clean copper (111) versus OH-terminated amorphous SiO2 (4.1 OH/nm²), initial uptake of TiI4 with no inhibitor, p_precursor = 10 Pa / transition-state theory on r2SCAN+rVV10 (no better than guessing on published processes) (remark: this method missed its lab check on sticking probabilities; first steps on ideal surfaces, not a film's selectivity; one patch of a glass that a learned potential made; the slab has a lower form; this approach missed its lab check on selectivity; uptake on Cu(111) may be too high; uptake on SiO2 may be too low) / log10 of the uptake rate ratio of Cu(111) to SiO2 at 250 °C: 2.6 / log10 of the uptake rate ratio of Cu(111) to SiO2 at 400 °C: 3.3 / log10 of the uptake rate ratio of Cu(111) to SiO2 at 550 °C: 3.7